formula; functional; remark; log10(k_1/s⁻¹), forward step, T = 200 °C; log10(k_1/s⁻¹), forward step, T = 300 °C; log10(k_1/s⁻¹), forward step, T = 400 °C; log10 of the reverse rate constant in s⁻¹ at 300 °C, per site at unit coverages
elementary step CH2C(O)CHC(C)O* + * → CH2C(CH)O* + CCO* on Ru(0001); harmonic transition-state theory on rev-vdW-DF2; this method missed its lab check on barriers; 5.1; 6.7; 7.9; 5.4